First-principles data

Within AM05+SOC, MgCdSi2Sb2As2 in C2 (remark: doubtful: it includes the strain energy of another functional's geometry) is found to have a mixing energy relative to MgCdSi<sub>2</sub>As<sub>4</sub> and MgCdSi<sub>2</sub>Sb<sub>4</sub> in the I-4 structure of 22.83 meV per atom.

CuPtSb in F-43m was studied in PET-MAD-S 1.6 (machine-learned potential), where its formation energy per atom equals -0.23 eV atom⁻¹.

rhombohedral Ca<sub>2</sub>IrB in R3m, #160 was studied in mBEEF (remark: doubtful: it includes the strain energy of another functional's geometry), where its formation energy per atom equals -0.32 eV atom⁻¹.

trigonal V<sub>3</sub>CrSe<sub>8</sub> in P-3m1, #164 was studied in rVV10 (remark: doubtful), where its formation energy per atom equals -0.58 eV atom⁻¹.

high-pressure clinoenstatite (magnesium metasilicate) (P = 4 GPa) was studied in DD-PBE0, where its theoretical energy band gap equals 8.68 eV. Measurements on MgSiO3 (enstatite, Pbca) at ambient pressure find a band gap of 8.8 eV (300 K, normal-incidence specular reflectance).

cubic Na<sub>3</sub>TeF in Pm-3m, #221 was studied in DFT (r2SCAN), where its static k value equals 9.3.

Within r²SCAN+rVV10, tetragonal ordered Ta<sub>0.5</sub>Nb<sub>0.5</sub>Co<sub>2</sub>Al<sub>3</sub> in I4/mmm, #139 is found to have a volume per atom of 12.9 Å³/atom.

Zr2PdAl3 in R-3m was studied in optB88-vdW, where its theoretical energy band gap equals 0.00 eV.